Simulation summary

Zn2Cd2SeS3 (P1); SevenNet-0 (machine-learned potential); softest optical mode frequency at q = 0 (negative if unstable) 41.77 1/cm